{"compound": "Ag2In2Se3S", "space_group": "C2", "method": "r2SCAN+rVV10", "B/G": 2.82, "longitudinal sound velocity [km/s]": 3.10, "S-wave velocity VS [km/s]": 1.52, "Debye velocity [km/s]": 1.71, "θD [K]": 171, "lower limit of lattice thermal conductivity [W/(m K)]": 0.39}
{"compound": "Ba2Cu4GeSb3", "space_group": "P-4m2", "method": "r2SCAN", "remark": "metallic, and in good metals electrons carry most of the heat", "B/G": 2.06, "longitudinal sound velocity [km/s]": 3.88, "S-wave velocity VS [km/s]": 2.11, "Debye velocity [km/s]": 2.35, "θD [K]": 247, "lower limit of lattice thermal conductivity [W/(m K)]": 0.56}